| Formula | Symmetry | Functional | Static k value | lab value |
|---|---|---|---|---|
| sodium bismuth titanate | R3 | HSE06 | 99 | Bi0.5Na0.5TiO3 (alloy, R3c): static permittivity = 302.6 (ceramic, at 1 kHz) |
| double perovskite Sr2ScTaO6 | P21/c | PBEsol | 35 | - |